Q: What does DFT-r2SCAN give for Ta₃VO₁₀ in #6 (under biaxial strain of +3% in the (001) plane, other dimensions fixed)?
A: The E_strain is 25.34 meV/atom and the mean in-plane stress σ∥ (positive = tensile) is 9.417 GPa.

Task: estimate the PET-OMat-S+D3(BJ) (machine-learned potential) result for 2H-WSe₂ (+1.2% isotropic strain within the (0001) plane).
Answer: E_strain 3.859 meV/atom and mean in-plane stress σ∥ (positive = tensile) 2.546 GPa